Calculated properties

Within r2SCAN, GdAl$_{23}$GeSi$_5$O$_{48}$ in P1 is found to have a ΔH$_f$ of -3.16 eV per atom.

Within r2SCAN+rVV10, RbKCuVSe$_4$ in P2/c is found to have a ΔH$_f$ of -1.01 eV per atom.

NbVB$_3$ in Cmcm was studied in r2SCAN, where its ΔH$_f$ equals -0.82 eV per atom.

Within r2SCANh, Mg11InSe4S8 in P1 is found to have a ΔH$_f$ of -1.50 eV per atom.

Mg$_2$Pd$_6$B in P6$_3$mc was studied in r2SCAN, where its ΔH$_f$ equals -0.56 eV per atom.

KLaTe$_2$ in R$\bar{3}$m was studied in r2SCAN+rVV10, where its ΔH$_f$ equals -1.75 eV per atom.

Within r2SCAN+rVV10, TaTe4 in P4/ncc is found to have a ΔH$_f$ of -0.30 eV per atom.

Cs$_2$Li$_2$SeS in P$\bar{6}$m2 was studied in HSE06, where its ΔH$_f$ equals -1.23 eV per atom.